Calculations on acid hydrolysis of the Al–O bond in the Al2O3 cluster model Al(OH)2(H2O)-OAl(OH)2(H2O) by aqueous H3O⁺ (hydrolytic pathway, 1 M etchant, 3 added explicit waters) with LC-ωPBE-D3(BJ)/SMD//B3LYP-D4 (remark: this method missed its lab check; includes the metal's uptake of water; the metal may hold too few waters; forms with a further bridge, which can be much lower, were left out) yield a G(product complex) − G(separated reactants) at 25 °C of -23.8 kJ mol⁻¹.

Calculations on the Cu interstitial in α-Al2O3 (#167) (defect charge +2, spin moment 1 μ_B, 1×10²⁰ defects per cm³, phonon-electron scattering not included) with HSE06 (partly with r2SCAN force constants) + T-matrix and Boltzmann transport (remark: the same calculation in r2SCAN missed its lab check on dopants that give free carriers; the defect's scattering is probably a little low; leaves out scattering by the defect's spin or reorientation) yield an average rate of phonon scattering by defects at 2 THz of 3.6 ns⁻¹, an average rate of phonon scattering by defects at 3 THz of 23 ns⁻¹, an average rate of phonon scattering by defects at 4 THz of 97 ns⁻¹, an average rate of phonon scattering by defects at 6 THz of 240 ns⁻¹, an average rate of phonon scattering by defects at 8 THz of 210 ns⁻¹ and an average rate of phonon scattering by defects at 12 THz of 200 ns⁻¹.